According to r2SCAN meta-GGA, a neutral Pd antisite on the Ca site (Pd_Ca) in Ca2Ir3PdGe4 [P-4m2] (supercell of 30 atoms) has a density of states within about 0.4 eV of the Fermi level of 0.422 states/eV per atom.

According to mBEEF, a (110)-cut slab of Co4Ni (~8 Å thick ({210} of the parent cubic lattice), outermost Co replaced by Ru) has a computed band gap of 0.00 eV.

At the r2SCAN meta-GGA level, Cu on the Ag site (Cu_Ag) in SrAgO2 [P4/mmm] (substitution level 1/8) shows a lattice constant a of 4.169 Å, a lattice constant c of 3.365 Å, a mean distance from the doped site to its 4 nearest neighbours of 1.916 Å and a change in volume per atom of -1.269 %.

At the HSE06 hybrid DFT level, Sr4SbBr5 [C2/m] shows a volume of 39.4 Å³/atom.

At the SOGGA11 level, Bi on the Ru site (Bi_Ru) in RuSn2 [I4/mcm] (substitution level 1/8) (remark: doubtful: it includes the strain energy of another functional's geometry) shows a substitution energy of 1.86 eV.

At the HSE06 hybrid DFT level, Si on the B site (Si_B) in SrB2F8 [C2/m] (substitution level 1/8) shows a computed widest gap near the Fermi level of 5.625 eV, a computed gap between filled and empty levels of 3.186 eV, a net spin moment of the cell of 1 μB and a largest spin moment on one atom of 0.159 μB.

According to HSE06 hybrid DFT, VW3B8 [P6/mmm] has a computed band gap of 0.00 eV.

According to r2SCAN+rVV10, a two-dimensional crystal of ScTl5S4 [C2/m] (1 monolayer) has a cleavage energy of 0.46 J/m2.

At the DFT (PBEsol) level, Si substituting for Ga (site 1 of 5) in InGa5PSb5 [P3m1] (1 in 20) shows a substitution energy of 1.00 eV.

At the HSE06 hybrid DFT level, Zn on the Mg site (Zn_Mg) (4-fold site) in Mg3Nb6O11 [P-3m1] (substitution level 1/6) shows a computed widest gap near the Fermi level of 1.222 eV and a computed gap between filled and empty levels of 1.222 eV.

At the DFT (PBEsol) level, Ir3RhAl4 [I4/mmm] shows a volume of 13.3 Å³/atom.

At the DFT (PBEsol) level, Pd2Pt3Te [C2/m] shows a bulk modulus of 205 GPa.

At the HSE06 hybrid DFT level, the (110) surface of Hf2C [Fd-3m] (8.1 Å film) shows a density of states within about 0.2 eV of the Fermi level of 0.705 states/eV per atom.

At the r2SCAN+rVV10 level, GeSe [C2/m] shows a shear modulus (Hill average) of 21.75 GPa, a Young's modulus (Hill average) of 53.26 GPa and a Poisson's ratio (Hill average) of 0.224.

According to PBEsol+DMFT, CrMn2Ni(110) surface [Fm-3m] (slab thickness = 4.0 Å) has a largest lasting moment of a d shell in the paramagnet of 3.524 μB and a largest instantaneous moment of a d shell of 3.698 μB.

According to r2SCAN meta-GGA, a neutral Ge vacancy (V_Ge) (site 1 of 5) in SnGe9 [I-4m2] (supercell of 30 atoms) has a mean outward shift of the defect site's first shell of neighbours of -0.194 Å and a largest shift of a host atom of 0.221 Å.

At the PET-OMAD-S (machine-learned potential) level, CsCdBr2Cl [P4/mmm] shows a volume of 31.4 Å³/atom.

At the HSE06 hybrid DFT level, NiFe [P2/m] shows a computed band gap of 0.00 eV.

At the N12 level, Ag5Cu4 [P31m] (remark: doubtful: it includes the strain energy of another functional's geometry) shows a formation energy of 0.09 eV/atom.

According to HSE06 hybrid DFT, YScAg4(101) surface [P4/mmm] (slab thickness = 10.0 Å) (remark: doubtful: it includes the strain energy of another functional's geometry) has a surface energy of 1.39 J/m2.

At the HSE06 hybrid DFT level, MgNi2Cu3(0001) surface [R-3m] (slab thickness = 6.3 Å) (remark: doubtful: it includes the strain energy of another functional's geometry) shows a surface energy of 1.11 J/m2.

According to rev-vdW-DF2, Sb2TeSe2 [C2/m] has a shear modulus (Hill average) of 21.87 GPa, a Young's modulus (Hill average) of 54.45 GPa, a highest zone-centre vibration of the computed cell of 189.1 cm⁻¹, an energy of mixing from Sb2Te3 and Sb2Se3 in the R-3m structure of -7.105 meV/atom, a Poisson's ratio (Hill average) of 0.245 and a longitudinal speed of sound in a polycrystal of 3.270 km/s.

According to MS-PBEl, Ni5Cu6(001) surface [C2/m] (slab thickness = 10.7 Å) has a density of states within about 0.2 eV of the Fermi level of 1.107 states/eV per atom.

According to r2SCAN meta-GGA, a neutral Pt antisite on the Pd site (Pt_Pd) (5-fold site) in Ca2PtPd3Si4 [P-4m2] (supercell of 40 atoms) has a mean outward shift of the defect site's first shell of neighbours of -0.004 Å and a largest shift of a host atom of 0.038 Å.